DFT results

CHOH adsorbed on Ru(0001) precovered with 2.9 tmm per nm², 1.02 nm² cell, tmm: trimethylenemethane by rev-vdW-DF2 (remark: an adsorbed state may be short-lived) -> d_min(C–Ru), adsorbate C to surface Ru 2.02 angstrom, d_min(O–Ru), adsorbate O to surface Ru 2.22 angstrom, C–H bond length in the adsorbate 1.11 angstrom, C–O bond length in the adsorbate 1.48 angstrom, O–H bond length in the adsorbate 0.98 angstrom